Task: estimate the r²SCAN result for PbSnCdBeAs<sub>4</sub> in I-4, no. 82.
Answer: BeCdSn<sub>2</sub>As<sub>4</sub>–BeCdPb<sub>2</sub>As<sub>4</sub> mixing energy (I-42m endmembers as reference) 0.014 meV per atom